{"compound": "polar orthorhombic ZrO2", "system": "carbon incorporated on the zirconium sublattice (CZr)", "method": "DD-RSH-CAM", "nearest-neighbor C-O distance (charge state 0) [angstrom]": 1.26, "distance of the C atom from the lattice site, charge 0 [angstrom]": 1.31, "nearest-neighbor C-O distance (charge state -2) [angstrom]": 1.28, "distance of the C atom from the lattice site, charge -2 [angstrom]": 1.66}
{"compound": "wurtzite BeO", "system": "carbon incorporated on the beryllium sublattice (CBe)", "method": "DD-RSH-CAM", "nearest-neighbor C-O distance (charge state -4) [angstrom]": 1.43, "distance of the C atom from the lattice site, charge -4 [angstrom]": 1.75}
{"compound": "Pb2ZrTiO6", "space_group": "R3m", "system": "carbon in an interstitial position (C_i)", "method": "r2SCAN", "nearest-neighbor C-O distance (charge state +4) [angstrom]": 1.29, "nearest-neighbor C-O distance (charge state -2) [angstrom]": 1.44}
{"compound": "B-Nb2O5", "system": "carbon incorporated on the niobium sublattice (CNb)", "method": "r2SCAN", "nearest-neighbor C-O distance (charge state +3) [angstrom]": 1.29, "distance of the C atom from the lattice site, charge +3 [angstrom]": 1.53, "nearest-neighbor C-O distance (charge state -1) [angstrom]": 1.25, "distance of the C atom from the lattice site, charge -1 [angstrom]": 1.13}
{"compound": "Cu2O", "space_group": "Pn-3m", "system": "carbon incorporated on the copper sublattice (CCu)", "method": "DD-RSH-CAM", "remark": "this charge state isn't settled", "nearest-neighbor C-O distance (charge state +2) [angstrom]": 1.30, "distance of the C atom from the lattice site, charge +2 [angstrom]": 0.80}
{"compound": "HfO2", "space_group": "P42/nmc", "system": "interstitial C", "method": "r2SCAN", "nearest-neighbor C-O distance (charge state +4) [angstrom]": 1.37, "nearest-neighbor C-O distance (charge state +2) [angstrom]": 1.29, "nearest-neighbor C-O distance (charge state 0) [angstrom]": 1.43}
{"compound": "ferroelectric LiNbO3", "space_group": "R3c", "system": "C on Li's site", "method": "DD-RSH-CAM", "remark": "this charge state isn't settled", "nearest-neighbor C-O distance (charge state +3) [angstrom]": 1.29, "distance of the C atom from the lattice site, charge +3 [angstrom]": 0.67, "nearest-neighbor C-O distance (charge state +2) [angstrom]": 1.28, "distance of the C atom from the lattice site, charge +2 [angstrom]": 0.65, "nearest-neighbor C-O distance (charge state +1) [angstrom]": 1.39, "distance of the C atom from the lattice site, charge +1 [angstrom]": 2.00}
{"compound": "WO3", "space_group": "P21/c", "system": "carbon in an interstitial position (C_i)", "method": "r2SCAN", "remark": "this charge state isn't settled", "nearest-neighbor C-O distance (charge state +3) [angstrom]": 1.27}
{"compound": "rutile GeO2", "system": "carbon in an interstitial position (C_i)", "method": "HSE06", "nearest-neighbor C-O distance (charge state +4) [angstrom]": 1.28, "nearest-neighbor C-O distance (charge state +2) [angstrom]": 1.41, "nearest-neighbor C-O distance (charge state 0) [angstrom]": 1.21}
{"compound": "ordered Hf0.5Zr0.5O2", "space_group": "Cmmm", "system": "carbon incorporated on the hafnium sublattice (CHf)", "method": "DD-RSH-CAM", "nearest-neighbor C-O distance (charge state +4) [angstrom]": 1.26, "distance of the C atom from the lattice site, charge +4 [angstrom]": 1.26, "nearest-neighbor C-O distance (charge state +1) [angstrom]": 1.27, "distance of the C atom from the lattice site, charge +1 [angstrom]": 1.23, "nearest-neighbor C-O distance (charge state 0) [angstrom]": 1.28, "distance of the C atom from the lattice site, charge 0 [angstrom]": 1.23}
{"compound": "YAG (Y3Al5O12)", "space_group": "Ia-3d", "system": "carbon in an interstitial position (C_i)", "method": "HSE06", "nearest-neighbor C-O distance (charge state +4) [angstrom]": 1.25, "nearest-neighbor C-O distance (charge state +2) [angstrom]": 1.31, "nearest-neighbor C-O distance (charge state +1) [angstrom]": 1.34, "nearest-neighbor C-O distance (charge state 0) [angstrom]": 1.29, "nearest-neighbor C-O distance (charge state -1) [angstrom]": 1.38, "nearest-neighbor C-O distance (charge state -2) [angstrom]": 1.51}
{"compound": "cubic SrTiO3", "space_group": "Pm-3m", "system": "interstitial C", "method": "r2SCAN", "remark": "the perfect host is probably unstable at 0 K; this charge state isn't settled", "nearest-neighbor C-O distance (charge state +4) [angstrom]": 1.29, "nearest-neighbor C-O distance (charge state -1) [angstrom]": 1.33, "nearest-neighbor C-O distance (charge state -2) [angstrom]": 1.39}
{"compound": "rutile TiO2", "space_group": "P42/mnm", "system": "interstitial C", "method": "DD-RSH-CAM", "remark": "this charge state isn't settled", "nearest-neighbor C-O distance (charge state +4) [angstrom]": 1.28, "nearest-neighbor C-O distance (charge state +3) [angstrom]": 1.27}
{"compound": "tetragonal PbTiO3", "space_group": "P4mm", "system": "C on Ti's site", "method": "r2SCAN", "nearest-neighbor C-O distance (charge state +2) [angstrom]": 1.26, "distance of the C atom from the lattice site, charge +2 [angstrom]": 1.04, "nearest-neighbor C-O distance (charge state 0) [angstrom]": 1.27, "distance of the C atom from the lattice site, charge 0 [angstrom]": 1.02}
{"compound": "alpha-TeO2", "system": "carbon incorporated on the oxygen sublattice (CO)", "method": "r2SCAN", "remark": "this charge state isn't settled", "nearest-neighbor C-O distance (charge state +4) [angstrom]": 1.26, "distance of the C atom from the lattice site, charge +4 [angstrom]": 1.34, "nearest-neighbor C-O distance (charge state +2) [angstrom]": 1.20, "distance of the C atom from the lattice site, charge +2 [angstrom]": 0.59, "nearest-neighbor C-Te distance (charge state -2) [angstrom]": 2.05, "distance of the C atom from the lattice site, charge -2 [angstrom]": 0.39}
{"compound": "trigonal YOF", "system": "carbon incorporated on the oxygen sublattice (CO)", "method": "r2SCAN", "nearest-neighbor C-O distance (charge state +6) [angstrom]": 1.28, "distance of the C atom from the lattice site, charge +6 [angstrom]": 1.95, "nearest-neighbor C-O distance (charge state +4) [angstrom]": 1.31, "distance of the C atom from the lattice site, charge +4 [angstrom]": 1.10, "nearest-neighbor C-O distance (charge state +2) [angstrom]": 1.35, "distance of the C atom from the lattice site, charge +2 [angstrom]": 0.30}
{"compound": "monoclinic Ga2O3", "system": "carbon in an interstitial position (C_i)", "method": "DD-RSH-CAM", "nearest-neighbor C-O distance (charge state +4) [angstrom]": 1.23, "nearest-neighbor C-O distance (charge state +2) [angstrom]": 1.24, "nearest-neighbor C-O distance (charge state 0) [angstrom]": 1.24}
{"compound": "B-Ta2O5", "system": "carbon incorporated on the oxygen sublattice (CO), site 8f (2 × Ta, mean bond length 1.92 Å)", "method": "HSE06", "remark": "this charge state isn't settled", "nearest-neighbor C-O distance (charge state +6) [angstrom]": 1.27, "distance of the C atom from the lattice site, charge +6 [angstrom]": 1.61, "nearest-neighbor C-O distance (charge state +4) [angstrom]": 1.27, "distance of the C atom from the lattice site, charge +4 [angstrom]": 1.64, "nearest-neighbor C-O distance (charge state +2) [angstrom]": 1.28, "distance of the C atom from the lattice site, charge +2 [angstrom]": 0.87}
{"compound": "B4 ZnO", "system": "carbon in an interstitial position (C_i)", "method": "HSE06", "nearest-neighbor C-O distance (charge state +4) [angstrom]": 1.27, "nearest-neighbor C-O distance (charge state +2) [angstrom]": 1.27, "nearest-neighbor C-O distance (charge state +1) [angstrom]": 1.20}
{"compound": "cubic Sc2O3", "system": "carbon incorporated on the scandium sublattice (CSc), 24d Wyckoff site with 6 oxygen neighbors, average site–O distance 2.12 Å", "method": "HSE06", "nearest-neighbor C-O distance (charge state +1) [angstrom]": 1.28, "distance of the C atom from the lattice site, charge +1 [angstrom]": 1.06, "nearest-neighbor C-O distance (charge state -1) [angstrom]": 1.29, "distance of the C atom from the lattice site, charge -1 [angstrom]": 1.58}
{"compound": "bixbyite In2O3", "space_group": "Ia-3", "system": "C on In's site, on the 24d site with 6 O neighbours at a mean 2.19 Å", "method": "HSE06", "nearest-neighbor C-O distance (charge state +1) [angstrom]": 1.27, "distance of the C atom from the lattice site, charge +1 [angstrom]": 1.16}